Simulation summary

rhombohedral MgMnO₆Sc₂ (R3̄), (112̄0) face, 5.3 Å thick film by r²SCAN+rVV10 => largest spin moment on one atom 2.502 μB
orthorhombic MoNNa₅O₄ (Cmcm), substitutional C on the N site, substitution level 1/4 by GGA-PBEsol (remark: doubtful: differences from other cells or methods may come from unequal k-meshes, smearings or other settings) => largest spin moment on one atom 0.361 μB
monoclinic Co₃Se₄ by HSE => largest spin moment on one atom 2.520 μB
triclinic CsF₆GaSn (P1), neutral F vacancy (site 2 of 6), simulation box of 27 atoms by HISS (remark: doubtful: differences from other cells or methods may come from unequal k-meshes, smearings or other settings) => largest spin moment on one atom 0.206 μB